First-principles data

When tetragonal-phase ZrO2 (P42/nmc) with substitutional nitrogen on 6.25% of the anion sublattice and 3.12% of oxygen sites left empty as compensating vacancies (stress-free, Zr32O58N4 cell) is calculated with r2SCAN+rVV10, the Bader charge of Zr (average) is 2.67 e, the Bader charge of O (average) is -1.35 e and the Bader charge of N (average) is -1.76 e.